Formula, System, Method, Remark, Result
a-InGaO (In:Ga = 2:1), "Ga atom (neighbours O at 1.85, 1.87, 2.03 and 2.08 Å; H at 1.80 Å; nearest metal In at 3.20 Å; 1.8 Å from the defect) at an O vacancy holding one H (charge -1; as H on metal; the missing O was bonded to 2 In and 1 Ga; nearest metals Ga at 1.9 Å, In at 2.2 Å, In at 2.3 Å, In at 3.0 Å and In at 3.6 Å)", LAK on r2SCAN geometries, "such values missed their lab check; a learned potential made the glass; it may ionize in a larger cell; metals trap two of the electrons, and in HSE06 such forms are almost never as stable as charge +1; includes a lasting rearrangement of the glass", C_Q (e²qQ/h) of ⁷¹Ga -12.8 MHz; electric-field-gradient (EFG) asymmetry η 0.80
zircon-type HfSiO4, "Si_Hf-Al_Si pair, lowest-energy configuration for each charge state", DFT-HSE06, the supercell may bias an open shell's anisotropy; not checked against measurements, "rate of change of the formation energy with equibiaxial tensile strain in (001), charge -2, Fermi level at the top of the valence band -66 meV/%; strain derivative of the defect formation energy for uniaxial stress along [100] (tensile strain positive), charge state -2, EF at the VBM, minimum over defect orientations -65 meV/%; max ∂E_form/∂ε for [100] uniaxial stress, tension positive, maximum taken over orientations, charge state q = -2, εF = VBM 3 meV/%"